DFT results

Q: What does PBE give for ordered Sn0.375Si0.375Ge0.25 (P1, triclinic)?
A: The enthalpy of formation is 0.25 eV/atom.

Q: What does PBEsol+D3(BJ) give for Si3Sn2C (P321, trigonal)?
A: The enthalpy of formation is 0.19 eV/atom.

Q: What does r2SCAN give for Al2GaAs3 (Imm2, orthorhombic) (remark: doubtful: it includes the strain energy of another functional's geometry)?
A: The enthalpy of formation is -0.57 eV/atom.

Q: What does PBEsol give for ordered HgS0.2Te0.8 (Imm2, orthorhombic)?
A: The enthalpy of formation is -0.14 eV/atom.

Q: What does r2SCAN give for ScLa3 (Imm2, orthorhombic) (remark: doubtful: it includes the strain energy of another functional's geometry)?
A: The enthalpy of formation is 0.08 eV/atom.

Q: What does PBEsol give for ordered Sc0.25Ga0.5Al0.25N (P2/m, monoclinic)?
A: The enthalpy of formation is -0.90 eV/atom.

Experimentally, WLa2O6 (phase not stated) has a formation enthalpy of -2807 kJ/mol.
Task: estimate the PBE result for WLa2O6 (R-3, rhombohedral).
Answer: enthalpy of formation -2.93 eV/atom

Q: What does RPBE give for ordered Cd0.5Zn0.5Al1.5Ga0.5O4 (P-1, triclinic) (remark: doubtful: it includes the strain energy of another functional's geometry)?
A: The enthalpy of formation is -1.95 eV/atom.

Task: estimate the LDA result for Na3BSeS2 (C2/c, monoclinic).
Answer: enthalpy of formation -0.95 eV/atom

Q: What does LDA give for MoZr3C4 (R-3m, rhombohedral) (remark: doubtful: it includes the strain energy of another functional's geometry)?
A: The enthalpy of formation is -0.68 eV/atom.

Task: estimate the PBEsol result for Ga3P2N (Cmc2_1, orthorhombic).
Answer: enthalpy of formation -0.39 eV/atom

Task: estimate the PBEsol result for ordered Ta0.5Nb0.5N (P-6, hexagonal).
Answer: enthalpy of formation -1.37 eV/atom